crystal  case  functional  remark  C_Q(¹¹⁵In) [MHz]
amorphous In-Zn oxide (In:Zn = 2:1)  In atom (bonded to 6 O; 3.86 Å from the defect) at interstitial H (charge -1; as H on metal; nearest metals In at 1.8 Å, In at 1.8 Å, In at 3.2 Å, In at 3.5 Å and In at 3.6 Å)  HSE06 on r²SCAN geometries  such values missed their lab check, which had only other elements; a learned potential made the glass; usually not the lowest form at this charge; includes a lasting rearrangement of the glass  -132